Calculated properties

According to DFT-LDA, a (010)-oriented film of RbCo3O6 (about 13 Å thick (on the ordered crystal's own axes), with Rh for the outermost Co) has an E_vac − E_F of 4.94 eV.
At the GGA-PBEsol level, Al4NP3 in R3m, rhombohedral shows a lattice parameter a of 3.679 Å, a lattice constant c of 36.40 Å, a density ρ of 2.509 g/cm^3, a mean distance to the closest neighbouring atom of 2.186 Å and a minimum interatomic distance of 1.892 Å.
At the MS-B86bl level, Cl substituting for Br in AcHBrI in R3m (1 in 7) (remark: doubtful: it includes the strain energy of another functional's geometry) shows a substitution energy E_sub of -0.38 eV.
At the WC level, the (110) surface of MnP-type ZrTe in Pnma (10.0 Å film) shows a mean density of states in a window of roughly ±0.2 eV centred on E_F of 0.841 states/eV per atom.